{"formula": "KTl2FeF6", "sg": "C2/m", "xc": "r2SCAN+U", "formation enthalpy [eV/atom]": -2.5}